DFT results

At the HSE06-D3(BJ)//r2SCAN+rVV10 level, the reaction O-WF5* + iPrOH → O-WF4(OiPr)* + HF (co-reactant's ligand exchange; following O-H* + WF6 → O-WF5* + HF; the grafted W is bonded to one O of the surface) on α-cristobalite SiO2(101) with a single-silanol surface concentration of 4.9 × 10¹⁴ cm⁻² (in-plane supercell area of 1.63 nm²) (remark: r2SCAN+rVV10 missed its lab check on barriers) shows an activation energy from the adsorbed state of 1.13 eV, a relative energy of the TS (separated reactants = 0) of 0.18 eV and an activation barrier for the reverse reaction, starting from the adsorbed products of 0.84 eV.